With PBE+D3(BJ), we obtain for Li4Ga2AlInO8 (C2) (remark: doubtful: it includes the strain energy of another functional's geometry) a ΔH<sub>mix</sub> relative to Li<sub>2</sub>GaAlO<sub>4</sub> (C2221) and Li<sub>2</sub>GaInO<sub>4</sub> (C2221) of 9.313 meV per atom.